Computed values

HSE06+D3(BJ) run on SnReS4 in Cm (remark: doubtful: the cells may differ in a second way, such as a distortion that only some of them made, so their differences needn't come from the stated change) finished: calculated bandgap = 0.00 eV
HISS run on BaRh2Zn2 in I4/mmm, (100) slab, 11.2 Å film finished: calculated bandgap = 0.00 eV
DFT-r2SCAN run on GePt8 in I4/mmm, (100) slab, 12.4 Å film finished: average nearest-neighbour interatomic distance = 2.630 Å, z_max − z_min of the slab's atomic positions = 11.56 Å, shortest interatomic distance d_min = 2.456 Å
AM05 run on RuSi3Sr in I4mm finished: DOS within ~0.4 eV of EF = 0.493 states/eV per atom
HISS run on CMgN2 in I-42d, (110) slab, 6.3 Å film finished: calculated bandgap = 6.16 eV
rev-vdW-DF2 run on VW in P4/nmm, (001) slab, 12.2 Å film (remark: doubtful: it includes the strain energy of another functional's geometry) finished: E_surf = 4.16 J/m2
DFT-HSE06 run on AgFO in C2/m (remark: doubtful: it includes the strain energy of another functional's geometry) finished: formation energy = -0.41 eV/atom
DFT-r2SCAN run on Cu3Sn in I4/mmm, neutral Cu vacancy (V_Cu) (site 1 of 2), 32-atom cell, Sn-rich (remark: doubtful) finished: formation energy E_f = 0.16 eV
DFT-r2SCAN run on Au3Rh2Y3, slab cut parallel to the (10-10) plane, about 12 Å thick (on the ordered crystal's own axes), with Ru for the outermost Rh finished: DOS within ~0.2 eV of EF = 0.422 states/eV per atom
HISS run on Cu2P2Sn in P-3m1, (10-11) slab, 8.8 Å film (remark: doubtful: it includes the strain energy of another functional's geometry) finished: E_surf = 0.51 J/m2
DFT-HSE06 run on Cs2H6Si in Fm-3m, (110) slab, 8.9 Å film finished: electron affinity (EA) = 1.66 eV
N12 run on PbCdBr2I2 in C2/m, sheet, 3 layers (remark: doubtful) finished: orientationally averaged effective hole mass (harmonic average) = 0.742 mₑ